Simulation summary

According to rev-vdW-DF2, Al₃B₃N₅As (No. 38) has a density ρ of 3.030 g cm⁻³, a mean NN distance of 1.620 Å, a unit cell dimension a of 6.250 Å, a lattice constant b of 2.739 Å, a lattice constant c of 16.54 Å and a mean first-shell distance ⟨R⟩ for the As site of 1.945 Å. According to GGA-PBEsol, Ga₃Al₂N₃Bi₂ (No. 160) has a density ρ of 6.970 g cm⁻³, a mean NN distance of 2.102 Å, a unit cell dimension a of 3.186 Å, a lattice constant c of 58.78 Å and an average of the 4 shortest interatomic distances from the N site of 1.947 Å. According to DFT-LDA, La₄Bi₃ (No. 220) has a density ρ of 8.736 g cm⁻³, a mean NN distance of 3.230 Å, a unit cell dimension a of 9.652 Å and an average of the 9 shortest interatomic distances from the La site of 3.463 Å. Experimentally, MgCl2 (hexagonal, R-3m) has a density of 2320 kg/m³ (298 K). According to PBE+D3(BJ), MgCl₂ (No. 115) has a density ρ of 2.014 g cm⁻³, a mean NN distance of 2.352 Å, a unit cell dimension a of 3.851 Å, a lattice constant c of 5.293 Å and a shortest interatomic distance involving Mg of 2.352 Å. At the GGA-PBE level, Hf2TiCrN4 (P2/m) shows a density ρ of 10.19 g cm⁻³, a mean NN distance of 2.171 Å, a unit cell dimension a of 5.255 Å, a lattice constant b of 3.140 Å, a lattice constant c of 5.398 Å and a β (conventional cell) of 110.2 °. According to GGA-PBEsol, Ru₄CoPtNi₂ (No. 123) has a density ρ of 12.88 g cm⁻³, a mean NN distance of 2.562 Å, a unit cell dimension a of 3.669 Å, a lattice constant c of 7.428 Å and an average of the 12 shortest interatomic distances from the Ru site of 2.605 Å. According to GGA-PBE, Hg₂Cd₂S₃Se (No. 156) has a density ρ of 6.054 g cm⁻³, a mean NN distance of 2.594 Å, a unit cell dimension a of 4.267 Å, a lattice constant c of 27.88 Å and an average of the 4 shortest interatomic distances from the Cd site of 2.605 Å. According to GGA-PBEsol, Ga₃AlNAs₃ (No. 6) has a density ρ of 5.112 g cm⁻³, a mean NN distance of 2.191 Å, a unit cell dimension a of 5.278 Å, a lattice constant b of 3.807 Å, a lattice constant c of 7.678 Å and a β (conventional cell) of 90.25 °. At the GGA-PBEsol level, Tl2N2O3S3 (Pm) shows a density ρ of 4.925 g cm⁻³, a mean NN distance of 1.705 Å, a unit cell dimension a of 5.462 Å, a lattice constant b of 5.736 Å, a lattice constant c of 6.276 Å and a β (conventional cell) of 94.92 °. According to GGA-PBE, BaLaBi (I4/mmm) has a density ρ of 6.648 g cm⁻³, a mean NN distance of 3.562 Å, a unit cell dimension a of 5.061 Å, a lattice constant c of 18.93 Å and an average of the 13 shortest interatomic distances from the Ba site of 4.108 Å. In experiments on GeO2 (rutile, P42/mnm), the density is 6.28 g/cm³ (298 K). At the GGA-PBEsol level, GeO₂ (No. 141) shows a density ρ of 5.518 g cm⁻³, a mean NN distance of 1.875 Å, a unit cell dimension a of 3.722 Å, a lattice constant c of 9.093 Å and a shortest interatomic distance involving Ge of 1.875 Å. At the PBE+D3(BJ) level, CdNSe₃ (No. 12) shows a density ρ of 5.577 g cm⁻³, a mean NN distance of 2.064 Å, a unit cell dimension a of 6.150 Å, a lattice constant b of 10.64 Å, a lattice constant c of 7.011 Å and a β (conventional cell) of 109.4 °.